{"formula": "vacancy-ordered double perovskite cesium hexabromoplatinate", "sg": "Fm-3m", "case": "hole carriers", "xc": "r²SCAN + SOC", "remark": "The undoped crystal's own electrons and holes change the coefficient by 10 μV/K or more up to 10¹⁸ per cm³ at 900 K, and the second set's often at heavier doping and lower temperature too. Those values hang on the gap, and on giving electrons and holes the same relaxation time. r2SCAN usually makes a gap too narrow. HSE06 gives these bands a gap of 2.20 eV", "Seebeck coefficient at 300 K (doping 1e+18 per cm³) [μV/K]": 693, "Seebeck coefficient at 300 K (doping 1e+19 per cm³) [μV/K]": 496, "Seebeck coefficient at 300 K (doping 1e+20 per cm³) [μV/K]": 307, "Seebeck coefficient at 300 K (doping 1e+21 per cm³) [μV/K]": 157}
{"formula": "In1 O3 Sc1", "sg": "Pnma", "case": "hole carriers", "xc": "HSE06 + SOC", "Seebeck coefficient at 300 K (doping 1e+18 per cm³) [μV/K]": 578, "Seebeck coefficient at 300 K (doping 1e+19 per cm³) [μV/K]": 380, "Seebeck coefficient at 300 K (doping 1e+20 per cm³) [μV/K]": 194, "Seebeck coefficient at 300 K (doping 1e+21 per cm³) [μV/K]": 63}
{"formula": "thallium cadmium chloride", "sg": "Pnma", "case": "hole carriers", "xc": "r²SCAN + SOC", "Seebeck coefficient at 300 K (doping 1e+18 per cm³) [μV/K]": 596, "Seebeck coefficient at 300 K (doping 1e+19 per cm³) [μV/K]": 397, "Seebeck coefficient at 300 K (doping 1e+20 per cm³) [μV/K]": 201, "Seebeck coefficient at 300 K (doping 1e+21 per cm³) [μV/K]": 41}
{"formula": "B21 H18 K1", "sg": "C2", "case": "hole carriers", "xc": "r²SCAN + SOC", "remark": "The holes are so heavy that they may hop rather than move in bands, which the calculation assumes", "Seebeck coefficient at 300 K (doping 1e+18 per cm³) [μV/K]": 744, "Seebeck coefficient at 300 K (doping 1e+19 per cm³) [μV/K]": 545, "Seebeck coefficient at 300 K (doping 1e+20 per cm³) [μV/K]": 346, "Seebeck coefficient at 300 K (doping 1e+21 per cm³) [μV/K]": 146}
{"formula": "hafnium disulfide", "sg": "P63/mmc", "case": "hole carriers", "xc": "HSE06 + SOC", "Seebeck coefficient at 300 K (doping 1e+18 per cm³) [μV/K]": 583, "Seebeck coefficient at 300 K (doping 1e+19 per cm³) [μV/K]": 390, "Seebeck coefficient at 300 K (doping 1e+20 per cm³) [μV/K]": 217, "Seebeck coefficient at 300 K (doping 1e+21 per cm³) [μV/K]": 59}
{"formula": "Ca4 F10 Mg1", "sg": "I4/m", "case": "electrons in the conduction band", "xc": "r²SCAN + SOC", "Seebeck coefficient at 300 K (doping 1e+18 per cm³) [μV/K]": -421, "Seebeck coefficient at 300 K (doping 1e+19 per cm³) [μV/K]": -229, "Seebeck coefficient at 300 K (doping 1e+20 per cm³) [μV/K]": -77}
{"formula": "Ag2 Cu1 P1 S4", "sg": "I-4", "case": "electrons in the conduction band", "xc": "HSE06 + SOC", "Seebeck coefficient at 300 K (doping 1e+18 per cm³) [μV/K]": -312, "Seebeck coefficient at 300 K (doping 1e+19 per cm³) [μV/K]": -136, "Seebeck coefficient at 300 K (doping 1e+20 per cm³) [μV/K]": -37}
{"formula": "Cl1 H1 Lu1", "sg": "R-3m", "case": "hole carriers", "xc": "r²SCAN + SOC", "remark": "The undoped crystal's own electrons and holes change the coefficient by 10 μV/K or more up to 10²⁰ per cm³ at 300 K, up to 10²⁰ at 600 K and up to 10²⁰ at 900 K, and the second set's often at heavier doping and lower temperature too. Those values, of which some even have their sign reversed, hang on the overlap, and on giving electrons and holes the same relaxation time. r2SCAN can close a real gap. HSE06 gives these bands no gap", "Seebeck coefficient at 300 K (doping 1e+18 per cm³) [μV/K]": -23, "Seebeck coefficient at 300 K (doping 1e+19 per cm³) [μV/K]": -23, "Seebeck coefficient at 300 K (doping 1e+20 per cm³) [μV/K]": -22, "Seebeck coefficient at 300 K (doping 1e+21 per cm³) [μV/K]": 7}